{"compound": "BaRhSn₄", "space_group": "Cmcm, orthorhombic", "method": "r2SCAN+rVV10", "net spin moment [μ_B/atom]": 0.00}
{"compound": "NdFeO₃", "space_group": "Pnma, orthorhombic", "method": "r2SCAN+U+rVV10", "remark": "4f moments left out", "net spin moment [μ_B/atom]": 0.00}
{"compound": "rhombohedral AlF₃", "method": "r2SCAN+rVV10", "net spin moment [μ_B/atom]": 0.00}
{"compound": "Rb₆CdO₄", "space_group": "P6₃mc, hexagonal", "method": "r2SCAN+rVV10", "net spin moment [μ_B/atom]": 0.00}
{"compound": "tetradymite-type Bi₂Te₂Se", "space_group": "R-3m, rhombohedral", "method": "optB88-vdW", "net spin moment [μ_B/atom]": 0.00}
{"compound": "antiperovskite Y₃InC", "method": "r2SCAN+rVV10", "net spin moment [μ_B/atom]": 0.00}
{"compound": "BaCaNi", "space_group": "P2₁/m, monoclinic", "method": "r2SCAN+rVV10", "net spin moment [μ_B/atom]": 0.00}
{"compound": "Cu₂₃CrO₂₄", "space_group": "P-1, triclinic", "method": "r2SCAN+U", "net spin moment [μ_B/atom]": 0.00}